1. Mg6Ca3SbP2As3 (P31m): LDA (remark: doubtful: it includes the strain energy of another functional's geometry) energy relative to the composition-weighted average of CaMg2PAs and CaMg2SbAs in their P3m1 forms 5.140 meV per atom